HfZrO4 [Pc], -1% biaxial strain in the (001) plane | optB88-vdW | theoretical band gap: 4.0 eV
orthorhombic MnCoPtNi [Pmmm, orthorhombic], ε_biax = -1.5% in the (001) plane | PBEsol | theoretical band gap: 0.0 eV
orthorhombic MoW₃Ge₈ [Immm, orthorhombic] | r2SCAN | theoretical band gap: 0.0 eV
trigonal Y₂CN₂O₂ [P-3m1, trigonal], sheared by +2.25% between the [11-20] and [1-100] axes | optB88-vdW | theoretical band gap: 3.9 eV
orthorhombic Au₆LiAg [Cmmm, orthorhombic], -0.75% uniaxial deformation along [010] | PBEsol | theoretical band gap: 0.0 eV
B19 MoPt, -0.5% uniaxial deformation along [001] | HSE06 | theoretical band gap: 0.0 eV
tetragonal MnInGaTe₄ [I-4, tetragonal] | M05-2X (remark: not the ground state) | theoretical band gap: 3.7 eV
monoclinic Ga₄TeSe₂S [Cm, monoclinic] | DD-PBE0 | theoretical band gap: 1.6 eV
monoclinic Cs₄AuCuAs₂ [C2/m, monoclinic], pressure: 8 GPa | HSE06 | theoretical band gap: 1.1 eV
Sn3GeSi [R3m], +3.6% shear strain between [1-100] and [0001] | PBEsol | theoretical band gap: 0.0 eV
trigonal In₅GaSe₃S₃ [P3m1, trigonal], ε_biax = +0.75% in the (0001) plane | HSE06+D3(BJ) | theoretical band gap: 1.2 eV
Cs2SICl3Br2 [Fmm2] | HSE06 | theoretical band gap: 2.2 eV